DFT results

PBEsol ΔSCF on r2SCAN+rVV10 geometries gives a surface In atom (bonded to 5 O, and to O of the adsorbate; 1.4 Å below the adsorbate-free surface's top heavy atom; one of 2 alike) beside the adsorbed product of the step OH* + HCOOH → O2CH* + H2O on hydroxylated cubic bixbyite In₂O₃(111) (3.4 bridging OH/nm²) (coverage 0.56 per nm²) (remark: its calibration, in a metal, may not carry over; the product may have lower forms) an In 3d5/2 binding energy (referenced to the vacuum level of the adsorbate-free surface, calibrated to one measured line) of 448.34 eV. HSE06 ΔSCF on r2SCAN+rVV10 geometries gives an In atom (bonded to 2 C and Cl, and to O of the surface) of intact adsorbed InMe2Cl on SiO₂(101) (α-cristobalite, single SiOH: 4.9 nm⁻²) (coverage 0.61 per nm²) (remark: its lab check passed, but had no case like this; its calibration, in a metal, may not carry over) an In 3d5/2 binding energy (referenced to the vacuum level of the adsorbate-free surface, calibrated to one measured line) of 450.65 eV. r2SCAN ΔSCF on r2SCAN+rVV10 geometries gives a surface In atom (bonded to 3 As, and to Cl of the adsorbate; 0.3 Å below the adsorbate-free surface's top heavy atom) beside reacted HCl (split into Cl (on In) and H (on As)) on clean (110) surface of In₀.₅Ga₀.₅As (coverage 0.69 per nm²) (remark: its lab check passed, but had no case like this; the alloy is an ordered stand-in; its calibration, in a metal, may not carry over; other products may be lower) an In 3d5/2 binding energy (referenced to the vacuum level of the adsorbate-free surface, calibrated to one measured line) of 448.81 eV.